Simulation summary

O2_i molecule in a-In-Ga-Zn-O at an In:Ga:Zn atomic ratio of 10:1:1, in the configuration beside a void that for defect charge 0 is triplet-state O2, one oxygen atom having a 2.64 Å bond to indium and the other no bond to a metal
functional: HSE06 hybrid DFT
remark: a learned potential made the glass; not checked against measurements, and a related check on crystals missed; one site in one model; includes a lasting rearrangement of the glass
charge-state transition level (0/-2) under the CBM: 0.53 eV
charge-state transition level (-1/-2) under the CBM: 0.58 eV

CoAl in Pm-3m, O trapped at a vacancy of Co
functional: PBEsol on rescaled r²SCAN geometries
remark: not checked against measurements; run without spin, though r2SCAN would give the crystal moments
common logarithm of the vacancy content per matrix atom that puts half of the O in O–vacancy complexes at 100 °C: -26.1
common logarithm of the vacancy content per matrix atom that puts half of the O in O–vacancy complexes at 400 °C: -14.6
common logarithm of the vacancy content per matrix atom that puts half of the O in O–vacancy complexes at 800 °C: -9.2

In-Ga-Zn oxide (amorphous, 3:1:1 metal atomic ratio), Zn atom (bonded to 5 O; 2.87 Å from the defect) at interstitial H (charge +1; as a hydroxyl; nearest metals Zn at 2.4 Å, Zn at 2.4 Å, In at 2.6 Å, Zn at 2.8 Å and Zn at 2.9 Å)
functional: r2SCAN meta-GGA
remark: such values missed their lab check; a learned potential made the glass; the sign means little, as η is near 1
zinc-67 quadrupolar coupling C_Q: -25.6 MHz
asymmetry parameter η of the electric field gradient tensor: 0.99

hydrogen-free a-SiOC containing 9 at.% carbon (Si42C10O64 cell), reaction Si-C + H2O → Si-OH + H-C of one molecule with one Si-C bond, for the bond with the lowest-energy transition state found
functional: PBE0-D3(BJ) on r²SCAN+rVV10 geometries
remark: barely checked against measurements; the glass is a bond-switching model; probably about 0.2 eV too low, to judge by coupled cluster on molecules
E_a (from the molecule's lowest state next to the bond): 0.76 eV

the gas-phase reaction Al(C2H5)Br2 → AlBr2 + C2H5
functional: a collision-limit estimate on ωB97M-V//PBE0-D3(BJ) with Lindemann falloff
remark: not checked against measurements
log10 of the upper-bound first-order rate constant (s⁻¹) at 300 °C under 100 Pa of N2: -10.4

dissociation of adsorbed SiCl2F into SiCl2* and F* on Si-terminated Mo3Si(110)
functional: harmonic transition-state theory on RPBE//rev-vdW-DF2
log10 k_fwd (s⁻¹) at 200 °C: 6.8
log10 k_fwd (s⁻¹) at 300 °C: 7.9
log10 k_fwd (s⁻¹) at 400 °C: 8.7
log10 of the reverse rate constant in s⁻¹ at 300 °C, per site at unit coverages: 9.8

clean Cu(111) vs. amorphous HfO2 with 6.7 OH/nm², initial uptake of HfCl4 after the inhibitor iodoethane (100 Pa; a full layer wherever it stays), gas-phase precursor at a pressure of 10 Pa
functional: transition-state theory on r²SCAN+rVV10 (no better than guessing on published processes)
remark: this method missed its lab check on sticking probabilities; first steps on ideal surfaces, not a film's selectivity; one patch of a glass that a learned potential made; the limits are for a further step that takes 1 s or no time; this approach missed its lab check on selectivity; uptake on HfO2 may be too high
minimum log10 ratio of the uptake rate on Cu(111) to that on HfO2 at 350 °C: -6.3
upper end of the range of log10(rate on Cu(111) / rate on HfO2) for uptake at 350 °C: 0.8

bare monoclinic ZrO2(-111), reaction Zr(hfac)* + Hhfac(g) → Zr(hfac)2* + H* (on O) at a top Zr atom (originally bonded to 6 O), 1.33 nm² cell
functional: HSE06-D3(BJ)//r²SCAN+rVV10
remark: not checked against measurements; a state may be metastable
reaction energy of the ligand uptake step: -2.24 eV

gaseous Ni(CO)(PH3), name: carbonyl(phosphine)nickel
functional: ωB97M-V//ωB97X-D3(BJ)
remark: not checked against measurements; unsure, as CCSD(T) disagrees; the double hybrid and the other functionals disagree
vertical ionization energy: 6.74 eV
adiabatic ionization energy (AIE): 6.41 eV

O-deficient, La-doped monoclinic Hf0.75Zr0.25O2 (P21/c), 12.5% of cation sites holding La and 3.12% of O sites empty for charge neutrality, zero stress, one Hf21Zr7La4O62 special quasirandom structure (SQS)
functional: r²SCAN+rVV10
ε_r^S (static, mean): 19.0
lowest principal static dielectric constant at constant strain: 16.5
second-largest principal static permittivity at constant strain: 19.6
largest principal static ε_r at constant strain: 21.1

Ge-Ge bond-breaking attack of OH⁻(aq) on the GeH(GeH3)(OH)-GeH3 cluster model of germanium, plus 3 explicit H2O, etchant conc. 1 M, proceeding associatively
functional: ωB97M-V/SMD//B3LYP-D4
remark: this method missed its lab check
ΔG_RC relative to isolated reactants (T = 25 °C): 16.5 kJ/mol
ΔG at 25 °C from the separated reactants to the first transition state (Ge–O bond formation with hydrogen transfer): 39.7 kJ/mol
ΔG of the first intermediate (adduct) vs. separated reactants at 25 °C: 33.1 kJ/mol
G_rel of the second TS (Ge–Ge bond rupture, 25 °C, zero at the isolated reactants): 68.6 kJ/mol
G_rel of intermediate 2 after bond scission and attachment of a new group to the center (25 °C, reference: separated reactants): 53.4 kJ/mol
TS3 free energy referenced to the free reactants (H transfer, 25 °C): 78.8 kJ/mol

SiOCH, modeled as methylated amorphous SiO2 with 2.8 Si-CH3 and 1.4 OH per nm², dichlorodimethylsilane adsorbed, lateral cell area 1.45 nm², under 10 Pa of gas
functional: transition-state theory on HSE06-D3(BJ)//r²SCAN+rVV10
remark: not checked against measurements; one patch of a glass that a learned potential made; the slab may have a lower form
log10 of the fractional coverage of physisorbed or chemisorbed intact molecules in equilibrium with the gas at 250 °C, not counting reactions: -6.3